According to r2SCAN+SOC, conduction electrons in monoclinic thulium pyrosilicate (C2/m) has a S (900 K, doping 1e+18 cm⁻³) of -548 uV/K, a S (900 K, doping 1e+19 cm⁻³) of -351 uV/K and a S (900 K, doping 1e+20 cm⁻³) of -167 uV/K. According to HSE06+SOC, electrons in Ca4Al6O12Te (I-43m) has a S (900 K, doping 1e+18 cm⁻³) of -517 uV/K, a S (900 K, doping 1e+19 cm⁻³) of -321 uV/K and a S (900 K, doping 1e+20 cm⁻³) of -142 uV/K. According to r2SCAN+SOC, mobile holes (h⁺) in orthorhombic barium magnesium tetrafluoride (Cmc2_1) (remark: The holes are so heavy that they may hop rather than move in bands, which the calculation assumes) has a S (900 K, doping 1e+18 cm⁻³) of 934 uV/K, a S (900 K, doping 1e+19 cm⁻³) of 736 uV/K, a S (900 K, doping 1e+20 cm⁻³) of 538 uV/K and a S (900 K, doping 1e+21 cm⁻³) of 339 uV/K. According to r2SCAN+SOC, electrons in LaSF (P4/nmm) has a S (900 K, doping 1e+18 cm⁻³) of -556 uV/K, a S (900 K, doping 1e+19 cm⁻³) of -359 uV/K and a S (900 K, doping 1e+20 cm⁻³) of -174 uV/K. According to HSE06+SOC, holes in Cu3VTeS3 (R3m) has a S (900 K, doping 1e+18 cm⁻³) of 618 uV/K, a S (900 K, doping 1e+19 cm⁻³) of 422 uV/K, a S (900 K, doping 1e+20 cm⁻³) of 243 uV/K and a S (900 K, doping 1e+21 cm⁻³) of 120 uV/K. According to r2SCAN+SOC, mobile holes (h⁺) in orthorhombic BaYCuTe2S (Cmcm) (remark: The undoped crystal's own electrons and holes change the coefficient by 10 μV/K or more up to 10¹⁹ per cm³ at 900 K, and the second set's often at heavier doping and lower temperature too. Those values hang on the gap, and on giving electrons and holes the same relaxation time. r2SCAN usually makes a gap too narrow. HSE06 gives these bands a gap of 1.06 eV) has a S (900 K, doping 1e+18 cm⁻³) of 181 uV/K, a S (900 K, doping 1e+19 cm⁻³) of 416 uV/K, a S (900 K, doping 1e+20 cm⁻³) of 244 uV/K and a S (900 K, doping 1e+21 cm⁻³) of 106 uV/K. According to r2SCAN+SOC, mobile holes (h⁺) in monoclinic Cs2SiSe4 (C2/m) has a S (900 K, doping 1e+18 cm⁻³) of 710 uV/K, a S (900 K, doping 1e+19 cm⁻³) of 512 uV/K, a S (900 K, doping 1e+20 cm⁻³) of 314 uV/K and a S (900 K, doping 1e+21 cm⁻³) of 121 uV/K. According to HSE06+SOC, conduction electrons in rhombohedral InGeSe (R-3m) has a S (900 K, doping 1e+18 cm⁻³) of -316 uV/K and a S (900 K, doping 1e+19 cm⁻³) of -153 uV/K.